DFT results

At the DD-RSH-CAM level, Mg6SO3Se2 (space group P1, triclinic) shows a calculated minimum direct band gap of 3.716 eV.
According to HSE06, Mg2TiO4 (space group P-3m1) (+1.5% shear strain between [1-100] and [0001]) has a calculated minimum direct band gap of 6.046 eV.